DFT results

| crystal | space group | method | result |
|---|---|---|---|
| Sc3PdN | Cmcm | r²SCAN | average Bader charge of Sc 1.45 e; average Bader charge of Pd -2.32 e; average Bader charge of N -2.02 e |
| plutonium tetraboride | P4/mbm | r²SCAN | average Bader charge of Pu 1.54 e; average Bader charge of B -0.39 e |
| Lu2CoGa8 | P4/mmm | r²SCAN | average Bader charge of Lu 1.43 e; average Bader charge of Co -0.57 e; average Bader charge of Ga -0.29 e |
| Y6SbP2Se3 | C2/m | r²SCAN | average Bader charge of Y 1.76 e; average Bader charge of Sb -1.79 e; average Bader charge of P -2.10 e; average Bader charge of Se -1.53 e |
| Na3Ti2VTe6 | C2/m | r2SCAN+rVV10 | average Bader charge of Na 0.84 e; average Bader charge of Ti 1.50 e; average Bader charge of V 1.13 e; average Bader charge of Te -1.11 e |
| CsZnScTe3 | Cmcm | r2SCAN+rVV10 | average Bader charge of Cs 0.78 e; average Bader charge of Zn 0.53 e; average Bader charge of Sc 1.72 e; average Bader charge of Te -1.01 e |
| Li3IBr2 | Imm2 | r2SCAN+rVV10 | average Bader charge of Li 0.90 e; average Bader charge of I -0.87 e; average Bader charge of Br -0.91 e |
| C17H16ClN2O2P | P-1 | r2SCAN+rVV10 | average Bader charge of C 0.00 e; average Bader charge of H 0.16 e; average Bader charge of P 3.49 e; average Bader charge of O -1.54 e; average Bader charge of N -1.37 e; average Bader charge of Cl -0.23 e |